| formula | symmetry | case | functional | result |
|---|---|---|---|---|
| MoSeTe | R3m | +3% biaxial strain in the (0001) plane | TM | calculated smallest valence-to-conduction band gap at the same k-point 1.057 eV |
| LaY2LuO6 | P3m1 | -1.5% biaxial strain in the (0001) plane | MACE-MPA-0 (machine-learned potential) | ΔE vs. the undeformed cell 5.078 meV/atom; mean biaxial stress (tension positive) -3.921 GPa |